Calculated properties

crystal  space group  case  method  remark  result
NbRh₂  Fd3̄m  keeping the NbCo₂ lattice  r2SCAN  -  density of states within about 0.2 eV of the Fermi energy 1.087 states/eV per atom; GH 220.5 GPa; Young's modulus E in the Hill approximation 592.3 GPa; C11 849.0 GPa; C12 520.0 GPa; C44 268.3 GPa
Sc₄HfCd₅  P4/mmm  -  optB88-vdW  -  density of states within about 0.2 eV of the Fermi energy 1.111 states/eV per atom
ZrScC4  P6/mmm  -  LDA  -  density of states within about 0.2 eV of the Fermi energy 0.274 states/eV per atom
Au5Sn  R32  +4.5% shear strain between [0001] and [1-100]  revTPSS  doubtful  energy difference ΔE with respect to the unstrained lattice 4.385 meV atom⁻¹
KLiAuAs  R3m  -  PBEsol  -  calculated energy gap 0.00 eV
MgZnC  P4₂/mmc  -  r²SCAN0  -  calculated energy gap 1.93 eV
Sn2MnReO6  Fm-3m  -  r2SCAN  doubtful  calculated energy gap 0.00 eV
MnCoPd2Fe8  I4mm  -  PBEsol  -  mean atomic volume 11.9 A^3/atom
Mg₂AsN₃  Cmc2₁  -  HLE17  -  onset energy of strong light absorption (abs. coeff. 10/μm) 4.379 eV; reflectivity at 589 nm 13.16 %; index of refraction n for 589 nm light 2.139; absorption index k at 589 nm 0.000; index of refraction n for 193 nm light 2.633; absorption index k at 193 nm 0.679
La₄AgZn₂Al  C2  -  HSE12s  doubtful: it includes the strain energy of another functional's geometry  configurational energy (R3̄m ordering taken as zero) -1.609 meV atom⁻¹
BaMg2LaCo  P4/mmm  -  PBEsol+SOC  -  calculated energy gap 0.00 eV
PtNi  R3̄m  spins antiparallel between neighbouring (101̄1) planes  PBEsol  -  mean atomic volume 12.9 A^3/atom